V_O + N near the interface of amorphous Al2O3 on beta-Ga2O3(-201), d_int = 0.7 Å (in a-Al2O3, from interface #2) / r²SCAN (remark: one site in one model; a metastable level in HSE06; the defect moves or rebonds away from this site; includes a wider rearrangement of the stack; an unsure charge correction; the same calculation in HSE06 missed its lab check) / ε(+4/+3) above the β-Ga2O3 valence band maximum: 1.18 eV
α-cristobalite SiO2(101) with 2.4 OSiMe3 and 2.4 OH per nm², recoil ejection of OH from the surface, kick along the outward normal to the group OH as a whole, which has 1 O-Si bond to the surface and whose O lies 4.38 Å below the highest atom, 1.63 nm² cell at 0 K, one trajectory after a recoil of 7.402 eV / r²SCAN molecular dynamics / kinetic energy of OH along the surface normal at t = 6.15 fs: 5.53 eV / kinetic energy of OH along the surface normal at t = 13.6 fs: 3.32 eV / kinetic energy of OH along the surface normal at t = 22.52 fs: 1.92 eV / kinetic energy of OH along the surface normal at t = 34.52 fs: 1.21 eV / kinetic energy of OH along the surface normal at t = 49.52 fs: 0.82 eV / kinetic energy of OH along the surface normal at t = 67.52 fs: 0.59 eV
antipolar orthorhombic (Pbca) ZrO2 with Ce on 12.5% of the cation sites, clamped to the polar phase's (111) plane at -2% biaxial strain, in its own lowest orientation, one quasi-random Zr28Ce4O64 cell / LDA (remark: not checked against measurements) / calculated band gap E_g (counting any defect levels): 2.26 eV
N diffusion along the coincidence interface of Rh(111) with TiN(001), matched at 16:11 surface cells, rotated by 4.3°, TiN strained by 2.4% and -0.8% / PBEsol (remark: the same calculation in r2SCAN missed its lab check; an idealized interface) / interstitial N E_m ∥ [-101]: 1.25 eV / interstitial N E_m ∥ [1-21]: 1.25 eV